compound & system & method & remark & ground-state Bader charge of C [e] & C Bader charge (core-hole state, incl. hole charge) [e] & number of electrons gained by the adsorbate on core-hole formation from Bader analysis, which overestimates the charge transfer & spread of the C 1s initial-state shifts across like atoms (highest minus lowest) [eV] \\
\hline
O(2×2)/Ru(0001) surface with hcp-site O at 1/4 ML coverage & C atom (in C2H6N; bonded to 3 H and N; one of 2 alike) of reacted Sn(NMe2)4 (split into C6H18N3Sn (on Ru) and C2H6N (on Ru)), coverage 0.99 per nm² & r2SCAN on r2SCAN+rVV10 geometries & other products may be lower & 0.33 & -0.78 & 0.66 & 0.05 \\